We ran r2SCAN on the neutral Se vacancy (VSe) in Ca₄Al₂Sb₂Se₃ in C2/m, no. 12 (Se-rich) and found that its energy of formation is 4.21 eV.